DFT results

HSE06 run on silver indium diphosphate [P21/c, no. 14] finished: theoretical band gap = 4.49 eV
r2SCAN+rVV10 run on manganese chromium selenide (Mn3CrSe8) [R-3m, no. 166] finished: Mn local moment = 3.25 μ_B, Cr local moment = 2.77 μ_B
r2SCAN+rVV10 run on S4SiSn2 [P21/c, no. 14] finished: nearest-neighbour Si–S distance = 2.11 Å, nearest-neighbour Sn–S distance = 2.64 Å
r2SCAN+rVV10 run on InBi2 [I4/mmm] finished: In 5s projected DOS at the Fermi level (states/eV per In atom) = 0.12, In 5p projected DOS at the Fermi level (states/eV per In atom) = 0.15, Bi 6s projected DOS at the Fermi level (states/eV per Bi atom) = 0.019, Bi 6p projected DOS at the Fermi level (states/eV per Bi atom) = 0.46
r²SCAN run on Mg-Ir-Au compound Mg2IrAu [Fm-3m, no. 225], recoil-free γ-ray resonance absorption by gold-197 finished: quadrupole splitting ΔEQ of Au = 0.00 mm/s
r2SCAN+U shifted to the HSE06 gap run on Ni(VO)2(PO4)2·4H2O [I4/m, no. 87] finished: long-wavelength limit of the optical refractive index n∞ = 1.70, optical permittivity ε_opt = 2.89, index of refraction n for 589 nm light = 1.72, long-wavelength Δn = 0.158, birefringence value (Δn) at λ = 589 nm = 0.167, Abbe number Vd = 46
r2SCAN+rVV10 shifted to the HSE06 gap run on C14H10BrN3O3 [P1, no. 1] finished: photon energy at which the direct absorption coefficient reaches 1 μm⁻¹ = 3.20 eV, theoretical offset of the absorption onset above the band gap = 0.16 eV, photon energy at which the direct absorption coefficient reaches 10 μm⁻¹ = 3.20 eV, linear absorption coefficient (direct transitions, 589 nm) = 0.00 per μm, ideal solar cell efficiency for a 0.5 μm thick absorber with direct absorption only = 2.5 %
r²SCAN run on Ca-Mg-Zn-Ga compound CaMgZn2Ga2 [P-3m1, no. 164] finished: Drude plasma frequency = 5.20 eV, root mean square (RMS) electron velocity on the Fermi surface = 8.21 ×10⁵ m/s, ρλ = 15.8 ×10⁻¹⁶ Ω m², minimum plasma frequency = 5.07 eV, highest plasma frequency ωp in any direction = 5.26 eV, ρλ product along the best axis = 15.5 ×10⁻¹⁶ Ω m²
r2SCAN+U run on strontium manganese oxide (SrMn6O12) [C2/m, no. 12] finished: nearest-neighbour Mn–O distance = 1.86 Å, nearest-neighbour Sr–O distance = 2.59 Å
r2SCAN+rVV10 run on AgCl6Rb2Sb [P21/c, no. 14], recoil-free γ-ray resonance absorption by antimony-121 finished: Sb isomer shift relative to InSb = -10.44 mm/s, quadrupolar coupling constant at the Sb nucleus = 0.22 mm/s, electric field gradient Vzz at Sb = -0.51 ×10²¹ V/m², asymmetry parameter of the electric field gradient at Sb = 0.84
r²SCAN run on Sc-Rh-Pd-In compound Sc5Rh2PdIn2 [P4/mbm, no. 127] finished: electric field gradient Vzz at Rh = -9.05 ×10²¹ V/m², asymmetry parameter of the electric field gradient at Rh = 0.68, electric field gradient Vzz at In = -5.66 ×10²¹ V/m², asymmetry parameter of the electric field gradient at In = 0.68, In NQCC (absolute value) = 106 MHz, highest ν_NQR(In) = 16.9 MHz
r2SCAN shifted to the HSE06 gap run on La2O4 [C2/m, no. 12] finished: principal refractive index at 589 nm (axis inclined 40° to c) = 1.95, RI at 589 nm (vibration direction 44° from a) = 2.01, index of refraction along b at a wavelength of 589 nm = 2.05